Within transition-state theory on optB88-vdW//r2SCAN+rVV10, the reaction O-H* + Ru(PhEt)(Et-chd) → O-Ru(PhEt)(Et-chd·H)* (Ru(PhEt)(Et-chd) = (1-ethyl-1,4-cyclohexadiene)(ethylbenzene)ruthenium) at a full inhibitor layer of butylphosphonic acid (bound by BuPO3H2 + OH* → PC4H10O3* + H2O; 0.7 per nm²) on methylated amorphous SiO2 (a model of SiOCH), with 2.8 Si-CH3 and 1.4 OH per nm² (1.45 nm² cell, gas at 10 Pa) (remark: not checked against measurements; one patch of a glass that a learned potential made; the slab may have a lower form; with estimated vibrations) is found to have a Arrhenius activation energy of the reaction from the adsorbed state (250 °C) of 1.75 eV, a log10 of the rate constant of the reaction from the adsorbed state in s⁻¹ (250 °C) of -4.2, a log10 of the reverse rate constant in s⁻¹ (250 °C) of 5.4 and a log10 of the forward rate per site in s⁻¹, ignoring the reverse reaction (250 °C) of -8.6.
The reaction HfCp(NMe2)3 → C11H22HfN3* + H* (by C-H scission; HfCp(NMe2)3 = (cyclopentadienyl)tris(dimethylamido)hafnium) at a full inhibitor layer of 3-hexyne (bound by hexyne → C6H9* + ½ H2; 3.4 per nm²), less one molecule per cell, on clean W(110) (1.48 nm² supercell, gas pressure 10 Pa) was studied in transition-state theory on r2SCAN+rVV10 (remark: not checked against measurements; with estimated vibrations), where its Arrhenius activation energy of the reaction from the adsorbed state (250 °C) equals 1.14 eV, its log10 of the prefactor of the reaction from the adsorbed state in s⁻¹ (250 °C) equals 13.1, its log10 of the rate constant of the reaction from the adsorbed state in s⁻¹ (250 °C) equals 2.1, its log10 of the reverse rate constant in s⁻¹ (250 °C) equals 7.2 and its log10 of the reaction probability per collision (250 °C) equals -7.5.
Within transition-state theory on r2SCAN+rVV10, the reaction Ru(EtCp)2 → C14H17Ru* + H* (by C-H scission; Ru(EtCp)2 = bis(ethylcyclopentadienyl)ruthenium) at a full inhibitor layer of butanethiol (bound by BuSH → C4H9S* + ½ H2; 5.7 per nm²) on clean Ru(0001) (1.57 nm² supercell, gas pressure 10 Pa) (remark: not checked against measurements; a structure isn't fully relaxed; from a constrained structure, not a true saddle; with estimated vibrations) is found to have a Arrhenius activation energy of the reaction from the adsorbed state (250 °C) of 4.87 eV, a log10 of the prefactor of the reaction from the adsorbed state in s⁻¹ (250 °C) of 12.8, a log10 of the rate constant of the reaction from the adsorbed state in s⁻¹ (250 °C) of -34.1 and a log10 of the reaction probability per collision (250 °C) of -47.9.
Within transition-state theory on rev-vdW-DF2//r2SCAN+rVV10, the reaction Mo(C6H6)2 → C12H11Mo* + H* (by C-H scission) at a full inhibitor layer of acetylacetone (enol) (bound by Hacac → C5H7O2* + ½ H2; 3.3 per nm²), less one molecule per cell, on clean Mo(110) (1.54 nm² supercell, gas pressure 10 Pa) (remark: not checked against measurements; a spectator ligand has slipped on or left its metal; a structure isn't fully relaxed; from a constrained structure, not a true saddle; with estimated vibrations) is found to have a Arrhenius activation energy of the reaction from the adsorbed state (250 °C) of 2.17 eV, a log10 of the rate constant of the reaction from the adsorbed state in s⁻¹ (250 °C) of -9.2, a log10 of the reverse rate constant in s⁻¹ (250 °C) of -0.8 and a log10 of the reaction probability per collision (250 °C) of -20.1.